DFT results

crystal & space group & case & functional & remark & result \\
\hline
Mo2SeS3 & - & sheet, +0.8% uniaxial strain along a shortest lattice vector & HSE06@PBE & - & conduction band minimum below the vacuum level 3.6 eV \\
monoclinic ordered Ga₁.₅Al₁.₅PN₂ & Cm & - & PBEsol & - & enthalpy of formation -0.8 eV/atom \\
tetragonal Cs₂LiBiBr₆ & P4/mmm & - & PBEsol & without LO-TO splitting & maximum zone-center phonon frequency (no LO-TO splitting) 204 1/cm \\
orthorhombic NbWSi₄ & Amm2 & (010)-plane biaxial strain: +2.4% & r2SCAN & - & unit cell dimension a 4.145 angstrom; lattice constant b 3.242 angstrom; length of lattice vector c 13.08 angstrom; theoretical density 7.348 g/cm3; ⟨dNN⟩ 2.620 angstrom; shortest Si nearest-neighbour distance 2.585 angstrom \\